## monoclinic CoRuSb₄ [P2/m]
DFT (r2SCAN) results
electron occupation of the 4d subshell per ruthenium atom: 7.6
ruthenium 4d band centre (filled states only, valence band top at zero): -2.43 eV
electron occupation of the 3d subshell per cobalt atom: 8.1
cobalt 3d band centre (filled states only, valence band top at zero): -1.68 eV
electron occupation of the 5s subshell per antimony atom: 1.7
antimony 5s band centre (filled states only, valence band top at zero): -9.47 eV

## tetragonal Ti₂RuAl [P4/mmm]
DFT (r2SCAN) results
electron occupation of the 3d subshell per titanium atom: 2.9
centroid of the occupied Ti 3d PDOS (EF = 0): -2.37 eV
electron occupation of the 4d subshell per ruthenium atom: 7.3
centroid of the occupied Ru 4d PDOS (EF = 0): -3.35 eV
electron occupation of the 3p subshell per aluminum atom: 2.5
centroid of the occupied Al 3p PDOS (EF = 0): -3.33 eV

## tetragonal La₂Rh₅InSi₂ [P4/mbm]
DFT (r2SCAN) results
electron occupation of the 5s subshell per indium atom: 1.1
centroid of the occupied In 5s PDOS (EF = 0): -6.15 eV
electron occupation of the 5p subshell per indium atom: 2.2
centroid of the occupied In 5p PDOS (EF = 0): -2.70 eV
electron occupation of the 3p subshell per silicon atom: 2.5
centroid of the occupied Si 3p PDOS (EF = 0): -4.38 eV

## orthorhombic Ti₃VC₂ [Imma]
DFT (r2SCAN) results
electron occupation of the 3d subshell per titanium atom: 2.8
centroid of the occupied Ti 3d PDOS (EF = 0): -1.95 eV
electron occupation of the 3d subshell per vanadium atom: 3.8
centroid of the occupied V 3d PDOS (EF = 0): -1.94 eV
electron occupation of the 2p subshell per carbon atom: 3.4
centroid of the occupied C 2p PDOS (EF = 0): -3.61 eV

## tetragonal TlIn₂Br₂Cl [I4/mmm]
r2SCAN+rVV10 results
electron occupation of the 6s subshell per thallium atom: 1.9
thallium 6s band centre (filled states only, valence band top at zero): -4.98 eV
electron occupation of the 6p subshell per thallium atom: 0.8
electron occupation of the 5s subshell per indium atom: 1.9
indium 5s band centre (filled states only, valence band top at zero): -3.11 eV
electron occupation of the 5p subshell per indium atom: 0.9

## tetragonal MnFeSn₄ [I4/mcm]
DFT (r2SCAN) results
electron occupation of the 5p subshell per tin atom: 2.7
centroid of the occupied Sn 5p PDOS (EF = 0): -3.63 eV

## cubic Tb₄Ir₇Ge₆ [Im3̄m]
DFT (r2SCAN) results
electron occupation of the 5d subshell per terbium atom: 2.2
centroid of the occupied Tb 5d PDOS (EF = 0): -3.51 eV
electron occupation of the 5d subshell per iridium atom: 8.0
centroid of the occupied Ir 5d PDOS (EF = 0): -2.97 eV
electron occupation of the 4s subshell per germanium atom: 1.3
centroid of the occupied Ge 4s PDOS (EF = 0): -9.41 eV

## rhombohedral AgMn₃(CO₃)₄ [R32]
r2SCAN+U results
electron occupation of the 4d subshell per silver atom: 9.9
centroid of the occupied Ag 4d PDOS (EF = 0): -1.46 eV
electron occupation of the 3d subshell per manganese atom: 5.1
centroid of the occupied Mn 3d PDOS (EF = 0): -2.89 eV
electron occupation of the 2p subshell per carbon atom: 1.4
centroid of the occupied C 2p PDOS (EF = 0): -7.41 eV

## orthorhombic ScIrGe [Pnma]
DFT (r2SCAN) results
electron occupation of the 3d subshell per scandium atom: 1.9
centroid of the occupied Sc 3d PDOS (EF = 0): -2.36 eV
electron occupation of the 5d subshell per iridium atom: 8.1
centroid of the occupied Ir 5d PDOS (EF = 0): -3.17 eV
electron occupation of the 4s subshell per germanium atom: 1.4
centroid of the occupied Ge 4s PDOS (EF = 0): -9.72 eV

## La4Pt3Ag [Pmm2]
DFT (r2SCAN) results
electron occupation of the 4d subshell per silver atom: 9.7
centroid of the occupied Ag 4d PDOS (EF = 0): -5.57 eV

## hexagonal Li₂BaSiO₄ [P6₃cm]
DFT (r2SCAN) results
electron occupation of the 5p subshell per barium atom: 5.9
barium 5p band centre (filled states only, valence band top at zero): -10.44 eV
electron occupation of the 3p subshell per silicon atom: 0.9
silicon 3p band centre (filled states only, valence band top at zero): -3.58 eV
electron occupation of the 2p subshell per oxygen atom: 5.3
oxygen 2p band centre (filled states only, valence band top at zero): -2.04 eV

## tetragonal Ag₃Al [I4/mmm]
DFT (r2SCAN) results
electron occupation of the 4d subshell per silver atom: 9.8
centroid of the occupied Ag 4d PDOS (EF = 0): -5.28 eV
electron occupation of the 3p subshell per aluminum atom: 2.6
centroid of the occupied Al 3p PDOS (EF = 0): -3.46 eV

## AgAu2Bi [P4/mmm]
DFT (r2SCAN) results
electron occupation of the 4d subshell per silver atom: 9.9
centroid of the occupied Ag 4d PDOS (EF = 0): -4.78 eV
electron occupation of the 5d subshell per gold atom: 9.7
centroid of the occupied Au 5d PDOS (EF = 0): -4.56 eV
electron occupation of the 6s subshell per bismuth atom: 1.9
centroid of the occupied Bi 6s PDOS (EF = 0): -11.17 eV

## monoclinic ScNb [P2₁/m]
DFT (r2SCAN) results
electron occupation of the 3d subshell per scandium atom: 1.8
centroid of the occupied Sc 3d PDOS (EF = 0): -1.40 eV
electron occupation of the 4d subshell per niobium atom: 4.4
centroid of the occupied Nb 4d PDOS (EF = 0): -1.62 eV

## orthorhombic RbUOsO₆ [Imma]
DFT (r2SCAN) results
electron occupation of the 5d subshell per osmium atom: 5.2
osmium 5d band centre (filled states only, valence band top at zero): -4.62 eV
electron occupation of the 2p subshell per oxygen atom: 4.7
oxygen 2p band centre (filled states only, valence band top at zero): -3.84 eV

## cubic V₆GaGe [Pm3̄]
DFT (r2SCAN) results
electron occupation of the 3d subshell per vanadium atom: 4.0
centroid of the occupied V 3d PDOS (EF = 0): -1.53 eV
electron occupation of the 4s subshell per gallium atom: 1.2
centroid of the occupied Ga 4s PDOS (EF = 0): -7.36 eV
electron occupation of the 4p subshell per gallium atom: 2.8
centroid of the occupied Ga 4p PDOS (EF = 0): -2.83 eV

## tetragonal VMnNi₆ [P4/mmm]
DFT (r2SCAN) results
electron occupation of the 3d subshell per vanadium atom: 3.9
centroid of the occupied V 3d PDOS (EF = 0): -2.89 eV
electron occupation of the 3d subshell per manganese atom: 5.6
centroid of the occupied Mn 3d PDOS (EF = 0): -2.81 eV
electron occupation of the 3d subshell per nickel atom: 8.8
centroid of the occupied Ni 3d PDOS (EF = 0): -2.24 eV

## Sr2GaTiO6 [Fm-3m]
DFT (r2SCAN) results
electron occupation of the 2p subshell per oxygen atom: 5.0
centroid of the occupied O 2p PDOS (EF = 0): -1.95 eV

## monoclinic SbXe₂F₉ [Cc]
r2SCAN+rVV10 results
electron occupation of the 2p subshell per fluorine atom: 5.5
fluorine 2p band centre (filled states only, valence band top at zero): -2.18 eV

## Tl3GdBr6 [C2]
r2SCAN+rVV10 results
electron occupation of the 6s subshell per thallium atom: 1.9
thallium 6s band centre (filled states only, valence band top at zero): -3.42 eV
electron occupation of the 6p subshell per thallium atom: 0.8
electron occupation of the 5d subshell per gadolinium atom: 1.7
electron occupation of the 4f subshell per gadolinium atom: 7.1
gadolinium 4f band centre (filled states only, valence band top at zero): -4.19 eV

## Tl2AgNp3S8 [Cm]
r2SCAN+rVV10 results
electron occupation of the 5f subshell per neptunium atom: 3.9
neptunium 5f band centre (filled states only, valence band top at zero): -0.90 eV
electron occupation of the 3p subshell per sulfur atom: 4.5
sulfur 3p band centre (filled states only, valence band top at zero): -2.29 eV

## Cs3Bi2 [C2/c]
r2SCAN+rVV10 results
electron occupation of the 5p subshell per cesium atom: 6.0
centroid of the occupied Cs 5p PDOS (EF = 0): -9.90 eV
electron occupation of the 6s subshell per bismuth atom: 1.8
centroid of the occupied Bi 6s PDOS (EF = 0): -10.10 eV
electron occupation of the 6p subshell per bismuth atom: 4.1
centroid of the occupied Bi 6p PDOS (EF = 0): -1.34 eV

## monoclinic In₂Sn₃Br₈ [C2/m]
r2SCAN+rVV10 results
electron occupation of the 5s subshell per indium atom: 1.9
indium 5s band centre (filled states only, valence band top at zero): -2.76 eV
electron occupation of the 5p subshell per indium atom: 0.9
electron occupation of the 5s subshell per tin atom: 1.9
tin 5s band centre (filled states only, valence band top at zero): -5.58 eV
electron occupation of the 5p subshell per tin atom: 1.5

## hexagonal Hf₉W₄S [P6₃/mmc]
DFT (r2SCAN) results
electron occupation of the 5d subshell per hafnium atom: 3.0
centroid of the occupied Hf 5d PDOS (EF = 0): -1.93 eV
electron occupation of the 5d subshell per tungsten atom: 5.0
centroid of the occupied W 5d PDOS (EF = 0): -2.37 eV
electron occupation of the 3p subshell per sulfur atom: 4.5
centroid of the occupied S 3p PDOS (EF = 0): -6.20 eV